Calculated properties

LAK on r²SCAN geometries gives a Zn atom (bonded to 4 O; to 5 O without the defect; 3.57 Å from the defect) at interstitial H (charge -1; as a hydroxyl; nearest metals Zn at 2.2 Å, Zn at 2.4 Å, Ga at 2.4 Å, Zn at 2.7 Å and Zn at 2.8 Å) in amorphous 1:3:6 indium-gallium-zinc oxide (remark: such values missed their lab check; a learned potential made the glass; metals trap two of the electrons, and in HSE06 such forms are almost never as stable as charge +1; includes a lasting rearrangement of the glass) a ⁶⁷Zn quadrupole coupling C_Q (eQV_zz/h) of 38.6 MHz.

PBE0-D3(BJ)/SMD//B3LYP-D4 gives the H3PO4-assisted aqueous hydrolysis of the Si-Si bond of SiH(OH)-Si on a cage edge, in a ten-atom silicon cluster model capped with H mimicking a (100) face (3 further explicit waters, etchant at 1 mol/L, associative path) (remark: this method missed its lab check; in ωB97M-V/SMD it lies below a neighboring minimum, so is no barrier from that side) a relative Gibbs free energy of TS1 (Si-O bond forming and 2 H transfers, 25 °C, separated reactants set to zero) of 73.7 kJ mol⁻¹.